{"compound": "protonolysis reaction Nb(CH3O)2Cl3(g) + CH3OH(g) → Nb(CH3O)3Cl2(g) + HCl(g)", "method": "PBE0-D3(BJ)//ωB97X-D3(BJ)", "remark": "the same calculation in ωB97M-V missed its lab check on activation energies; the saddle lies below the separated products", "enthalpic barrier at 298 K from infinitely separated reactants along the singlet reaction path [kJ/mol]": -2.3}
{"compound": "bimolecular oxidative-addition reaction between RhH(PF3)3(g) and H2O(g) producing RhH2(OH)(PF3)3(g)", "method": "PBE0-D3(BJ)//ωB97X-D3(BJ)", "remark": "the same calculation in ωB97M-V missed its lab check on activation energies", "enthalpic barrier at 298 K from infinitely separated reactants along the singlet reaction path [kJ/mol]": 130.6}
{"compound": "bimolecular oxidative-addition reaction between Pt(CH3)2(g) and HF(g) producing PtH(CH3)2F(g)", "method": "PBE0-D3(BJ)//ωB97X-D3(BJ)", "remark": "the same calculation in ωB97M-V missed its lab check on activation energies", "enthalpic barrier at 298 K from infinitely separated reactants along the singlet reaction path [kJ/mol]": 46.4}
{"compound": "the gas-phase protolysis Ti(OH)2I2 + H2O → Ti(OH)3I + HI", "method": "ωB97M-V//ωB97X-D3(BJ)", "remark": "this method missed its lab check on activation energies", "enthalpic barrier at 298 K from infinitely separated reactants along the singlet reaction path [kJ/mol]": 15.4}
{"compound": "exchange reaction WH(O)F3(g) + AlH3(g) → WH2(O)F2(g) + AlH2F(g)", "method": "PW6B95-D3(BJ)//ωB97X-D3(BJ) (ωB97X-V for some structures)", "remark": "not checked against measurements; the saddle lies below the separated products", "enthalpic barrier at 298 K from infinitely separated reactants along the singlet reaction path [kJ/mol]": -84.9}
{"compound": "protonolysis reaction MoHCl4(g) + H2(g) → MoH2Cl3(g) + HCl(g)", "method": "PBE0-D3(BJ)//ωB97X-D3(BJ)", "remark": "the same calculation in ωB97M-V missed its lab check on activation energies; a lower saddle may exist", "H(TS) − H(separated reactants) at 298 K on the doublet (S = 1/2) surface [kJ/mol]": 84.6}
{"compound": "the gas-phase abstraction Si(CH3)4 + CF3 → Si(CH2)(CH3)3 + CHF3", "method": "PBE0-D3(BJ)//ωB97X-D3(BJ)", "remark": "the same calculation in ωB97M-V missed its lab check on activation energies", "H(TS) − H(separated reactants) at 298 K on the doublet (S = 1/2) surface [kJ/mol]": 24.3}
{"compound": "the gas-phase protolysis MoH2(EtCp)2 + HCOOH → MoH2(EtCp)(HCOO) + EtCpH", "system": "EtCpH: 1-ethylcyclopentadiene", "method": "ωB97M-V//ωB97X-D3(BJ)", "remark": "this method missed its lab check on activation energies; the saddle lies below the separated products", "enthalpic barrier at 298 K from infinitely separated reactants along the singlet reaction path [kJ/mol]": 137.7}
{"compound": "the gas-phase ligand exchange BBr3 + GeH4 → BHBr2 + GeH3Br", "method": "PW6B95-D3(BJ)//ωB97X-D3(BJ)", "remark": "not checked against measurements", "enthalpic barrier at 298 K from infinitely separated reactants along the singlet reaction path [kJ/mol]": 79.2}
{"compound": "the gas-phase abstraction RhH(CO)4 + NH2 → Rh(CO)4 + NH3", "method": "PBE0-D3(BJ)//ωB97X-D3(BJ)", "remark": "the same calculation in ωB97M-V missed its lab check on activation energies", "H(TS) − H(separated reactants) at 298 K on the doublet (S = 1/2) surface [kJ/mol]": -7.7}
{"compound": "the gas-phase oxidative addition IrH(PF3)3 + H2O → IrH2(OH)(PF3)3", "method": "PBE0-D3(BJ)//ωB97X-D3(BJ)", "remark": "the same calculation in ωB97M-V missed its lab check on activation energies", "enthalpic barrier at 298 K from infinitely separated reactants along the singlet reaction path [kJ/mol]": 96.8}
{"compound": "gas-phase formation of Mo(CH2CHCH2)3(SiH3) and SiH3CH2CHCH2 from Mo(CH2CHCH2)4 and Si2H6 by silylation", "method": "PW6B95-D3(BJ)//ωB97X-D3(BJ)", "remark": "not checked against measurements; part of the path wasn't followed, so the barrier may be higher", "enthalpic barrier at 298 K from infinitely separated reactants along the singlet reaction path [kJ/mol]": 168.5}
{"compound": "gas-phase protolysis Pt(CH3)CpCl2 + HCl → PtCpCl3 + CH4", "method": "r2SCAN-D4//ωB97X-D3(BJ)", "remark": "the same calculation in ωB97M-V missed its lab check on activation energies", "enthalpic barrier at 298 K from infinitely separated reactants along the singlet reaction path [kJ/mol]": 140.5}
{"compound": "bimolecular oxidative-addition reaction between Pt(CH2CHCH2)2(g) and HBr(g) producing PtH(CH2CHCH2)2Br(g)", "method": "r2SCAN-D4//ωB97X-D3(BJ)", "remark": "the same calculation in ωB97M-V missed its lab check on activation energies", "enthalpic barrier at 298 K from infinitely separated reactants along the singlet reaction path [kJ/mol]": 31.5}
{"compound": "the gas-phase protolysis MoHCp2(OH) + H2O → MoCp2(OH)2 + H2", "method": "PW6B95-D3(BJ)//ωB97X-D3(BJ)", "remark": "the same calculation in ωB97M-V missed its lab check on activation energies", "enthalpic barrier at 298 K from infinitely separated reactants along the singlet reaction path [kJ/mol]": 196.7}
{"compound": "the gas-phase protolysis TaBr2F3 + HF → TaBrF4 + HBr", "method": "PBE0-D3(BJ)//ωB97X-D3(BJ)", "remark": "the same calculation in ωB97M-V missed its lab check on activation energies", "enthalpic barrier at 298 K from infinitely separated reactants along the singlet reaction path [kJ/mol]": -12.9}